crystal	system	method	remark	final-state energy with products adsorbed, relative to reactants at infinite separation [eV]	overall reaction energy, separated reactants to separated products [eV]
a-SiO2 with an OH site density of 4.1 sites/nm²	reaction O-[C3H9Si]* + MoOCl4 → O-MoOCl3* + [C3H9Si]Cl at a full inhibitor layer of (dimethylamino)trimethylsilane (bound by SiMe3(NMe2) + H* → SiC3H9* + C2H7N; 2.8 per nm²), less one molecule per cell,, 1.45 nm² supercell	optB88-vdW//r²SCAN+rVV10	not checked against measurements; one patch of a glass that a learned potential made; the slab has a lower form	-0.32	0.05